Computed values

r2SCAN predicts that the (10-10) surface of YSc2Al6 in P6/mmm (20.1 Å film) has a surface energy of 1.34 J m-2.
PET-OMAD-S (machine-learned potential) predicts that the (101) surface plane of tetragonal AuGaSe2 in #121 (5.1 Å film) has a surface energy of 0.30 J m-2.
MACE-MPA-0 (machine-learned potential) predicts that the (11-20) surface plane of rhombohedral SrNiAl2 in #166 (6.3 Å film) has a surface energy of 1.00 J m-2.
r²SCAN+rVV10 predicts that the (0001) surface of MoPd2 in R-3m (20.2 Å film) has a surface energy of 1.53 J m-2.
vdW-DF-cx predicts that the (11-20) surface plane of rhombohedral AgCu in #166 (5.5 Å film) has a surface energy of 1.63 J m-2.
PBEsol predicts that the (10-10) surface of HfIrGe in P63mc (11.0 Å film) (remark: doubtful: the cells may differ in a second way, such as a distortion that only some of them made, so their differences needn't come from the stated change) has a surface energy of 2.00 J m-2.
LDA gives the (11-20) surface of TiV3C2P2 in P3m1 (4.6 Å film) (remark: doubtful: it includes the strain energy of another functional's geometry) a surface energy of 3.00 J m-2.
PBEsol predicts that the (10-10) surface plane of hexagonal YbCuBi in #186 (7.9 Å film) has a surface energy of 1.08 J m-2.
N12 predicts that the (010) surface plane of monoclinic Tl2Cu2HfS4 in #12 (7.4 Å film) (remark: doubtful: it includes the strain energy of another functional's geometry) has a surface energy of 0.28 J m-2.
HSE06 gives the (11-20) surface plane of trigonal RuTlTeO6 in #149 (5.3 Å film) (remark: doubtful: it includes the strain energy of another functional's geometry) a surface energy of 0.57 J m-2.
r2SCAN gives the (110) surface plane of tetragonal HfPd2Au in #123 (7.3 Å film) a surface energy of 1.39 J m-2.
r²SCAN+SOC predicts that the (10-10) surface of Pd2Ag7 in P-31m (12.8 Å film) (remark: doubtful: it includes the strain energy of another functional's geometry) has a surface energy of 1.27 J m-2.